Computed values

compound	space group	system	method	remark	result
CoAl12	Im-3	(001) surface, 3.7 Å film	HSE06	-	WF 3.98 eV
monoclinic Co2Ag2Cu	C2/m, monoclinic	-	PBEsol	-	volume per atom 13.3 Å3/atom
BaSnS3	Pnma	-	MS0	doubtful: it includes the strain energy of another functional's geometry	formation energy per atom -1.25 eV atom⁻¹
cubic Ra2Si(311) slab	Fm-3m, cubic	9.7 Å film	PBEsol	-	γ_surf 0.40 J/m2
YPtPdIn	P-3m1	-	revTPSS	-	DOS within ~0.4 eV of E_F 0.526 states/eV per atom
Ba3Sr2Al5Sn	P-6m2	-	r2SCAN	-	cell parameter a 5.975 Å; cell length c 11.08 Å
Fe4RhPt	F-43m	neutral O interstitial, 24-atom cell	HISS	-	highest spin moment of any atom 3.359 μ_B
tetragonal V2CoPd	P4/mmm, tetragonal	-	HSE12s	-	DOS within ~0.2 eV of E_F 0.684 states/eV per atom; Fermi-surface average of v_F 4.679 10⁵ m/s